Computed values

At the r2SCAN level, trigonal barium zinc oxide BaZnO2 (space group P3121) (uniaxial strain ε = +2% along [0001]) (remark: doubtful: differences from other cells or methods may come from unequal k-meshes, smearings or other settings) shows a theoretical smallest direct gap of 2.788 eV.